Compound, Space group, Case, Functional, Calculated band gap Eg [eV], experimental value
HfS2, P63mc, -, LDA (VWN), 0.96, HfS2 (P-3m1): band gap = 1.96 eV (indirect)
InAl5, Pmmm, -, AM05, 0.00, -
MgBeGe2P4, I-4, (110) plane strained biaxially by +2%, SCAN0, 2.55, -
Al2B4N5Sb, R3, -, DFT-HSE06, 3.57, -
HgGa4P4Te, R3m, -, DFT-HSE06, 0.38, -
Ti4V2CN5, P3m1, -, SCAN, 0.00, -
Be2SSe, I-42d, at 16 GPa, mBJ+SOC, 3.45, -
MnZnO2, P-4m2, -, PBEsol+SOC, 0.00, -
ordered AlAs0.2Sb0.8, R3m, at a pressure of 0.5 GPa, mBEEF, 0.95, -
Ti2MoSi2, C2/m, on the lattice of Ti2MoAl2, HSEsol, 0.00, -
N3SO2F, Cc, at a pressure of 1.5 GPa, DFT (LDA), 4.17, -
Zr3Pd4As4, I-42m, -, DFT-PBEsol, 0.57, -
Au5Cu, P-62m, -, DFT-HSE06, 0.00, -
Sr2HgMoO6, I4/m, -, TASK, 2.15, -
CrCuTe4, P2/m, (100) plane strained biaxially by +3%, MS0, 0.00, -
ordered LaYP0.5Sb0.5Bi, P2/m, "under biaxial strain of +2.4% in the (100) plane, other dimensions fixed", DFT-r2SCAN, 0.00, -
NaRhS2, P-3m1, -, DFT-HSE06, 2.04, -
La3YO6, Cm, -, HISS, 6.06, -
CaLaRhPt, Amm2, -, DFT-HSE06, 0.00, -
WPdSi2, P4/mmm, -, DFT-HSE06, 0.00, -
Zr5Ir, Cmmm, cell parameters taken from Nb5Ir, DFT-HSE06, 0.00, -
Li2InGaS4, I-4, -, DFT-PBEsol, 2.53, -
Mg2Zn4Se3Te3, P3m1, -, OFR2, 0.90, -
Ga2Al, C2/m, -, DFT (LDA), 0.00, -
beta-Al2TiO5, Cmcm, -, DFT-HSE06, 4.75, -
Rb2SeBr4, I4/mmm, "+2% biaxial strain in the (110) plane, other dimensions held", DD-RSH-CAM, 4.46, -
scheelite-type BaWO4, I41/a, -, DFT-HSE06, 6.34, -
InGa2Al3Sb6, P3m1, +2% biaxial strain in the (11-20) plane, r2SCAN50, 2.54, -
NbWRu6Si4, I4/mmm, at a pressure of 2 GPa, HISS, 0.00, -
CdSiPAs, I212121, cell parameters taken from MgSiPAs, DFT-HSE06, 1.69, -
PbN3Cl, P21/m, -, PBE0, 4.50, -
CaPtCu4, P-6m2, -, HISS+SOC, 0.00, -